DFT results

When K6Hg2O [Fm-3m] is calculated with r2SCAN, the mean Bader basin volume (K) is 29.2 Å³, the mean Bader basin volume (Hg) is 73.6 Å³ and the mean Bader basin volume (O) is 20.9 Å³.
We ran r2SCAN on CsCl-type CdO and found that its reflectance (450 nm) is 22 %, its reflectance (550 nm) is 23 %, its reflectance (633 nm) is 23 % and its reflectance (650 nm) is 23 %.
We ran r2SCAN+rVV10 shifted to the HSE06 gap on C16H15N3O2S [P-1] and found that its refractive index at 589 nm (at 36° from b) is 1.61, its refractive index at 589 nm (at 35° from a) is 1.92 and its refractive index at 589 nm (at 50° from c) is 2.64.
We ran r2SCAN+rVV10 on Y5BiSe5 [C2/m] and found that its bulk modulus is 64 GPa.
We ran r2SCAN on the 99Ru Mössbauer parameters of MoRuP2 [P6_3/mmc] and found that its isomer shift against Ru metal (Ru) is -0.52 mm/s, its quadrupole coupling (Ru) is 0.11 mm/s, its field gradient Vzz (Ru) is 1.45 ×10²¹ V/m² and its field gradient's asymmetry (Ru) is 0.00.
When CaBi2PdO6 [R3] is calculated with r2SCAN, the electron mass (in the ab plane) is 1.1 m_e and the electron mass (along c) is 1.3 m_e.
When LiTl2VO4 [Cmc21] is calculated with r2SCAN shifted to the HSE06 gap, the refractive index at long wavelengths is 2.16, the electronic permittivity is 4.67, the refractive index at 589 nm is 2.25, the birefringence at long wavelengths is 0.043, the birefringence at 589 nm is 0.048 and the Abbe number is 18.
When BaCu2Ga2 [I4/mmm] is calculated with r2SCAN, the mean Bader charge (Ba) is 1.28 e, the mean Bader charge (Cu) is -0.38 e and the mean Bader charge (Ga) is -0.26 e.
We ran r2SCAN shifted to the HSE06 gap on CuBe2GaS4 [I-42m] and found that its onset of direct absorption at 1 per μm is 3.65 eV, its calculated onset above band gap is 0.24 eV, its onset of direct absorption at 10 per μm is 4.01 eV, its direct absorption at 589 nm is 0.00 per μm and its efficiency of an ideal solar cell 0.5 μm thick by direct absorption is 0.7 %.
We ran r2SCAN on La15Mg4Al [P4/mmm] and found that its interband ε2 (3 eV) is 7.9 and its interband ε2 (5 eV) is 3.8.
When Mn7Sb10O18Br8 [P-1] is calculated with r2SCAN+U+rVV10, the calculated least direct gap is 2.29 eV and the calculated band gap with spin-orbit coupling is 2.26 eV.
We ran r2SCAN+U+rVV10 on C4H14Br2N2NiO6 [P2_1/c] and found that its hole mass (along c) is 2.8 m_e and its hole mass (along b) is 8.5 m_e.